First-principles data

Formula, Symmetry, System, Theory, Remark, Result
Sn₂Mg, P-62m, -, GGA-PBEsol, -, average volume per atom 24.6 Å^3/atom
V₂Nb₂Ta, Cmcm, -, HSE, doubtful: it relaxed to a cell whose proportions differ from the given one's by over 8%, heat of formation 0.04 eV atom⁻¹
CaCuO2, P4/mmm, -1% uniaxial strain along [100], GGA-PBEsol, -, DOS near E_F (about ±0.2 eV) 0.174 states/eV per atom; average Fermi velocity 6.741 10⁵ m/s; elastic strain energy 0.929 meV atom⁻¹; longitudinal stress in uniaxial tension (+) or compression (−) -2.621 GPa
Al₃ZnLa, I-4m2, -, MACE-MPA-0 (machine-learned potential), -, second-order elastic constant C44 38.18 GPa; Voigt-Reuss-Hill Poisson ratio ν_VRH 0.274; longitudinal sound speed in the polycrystalline material 5.192 km/s; transverse sound velocity v_t of the polycrystalline aggregate 2.897 km/s; θ_D^el 350.4 K
AgPd₂Sr₂, Immm, shear strain of +1.5% between the [010] and [100] directions, TPSS, -, calculated VBM–CBM gap 0.00 eV
MgK₂RbCsAs₂, R3m, -, r²SCAN, -, heat of formation -0.54 eV atom⁻¹
Bi₃Ni₂In₄Ag₂Sb, C2, -, MACE-MPA-0 (machine-learned potential), -, heat of formation 0.06 eV atom⁻¹
AgBa₂LiAs₂, P-6m2, -, LDA, -, m_e* 0.35 m₀